Calculated properties

6H-SiC in P63mc, started as P63mc (form 2) by GFN1-xTB (tight binding) => energy difference ΔE with respect to the R3m phase -1.34 meV per atom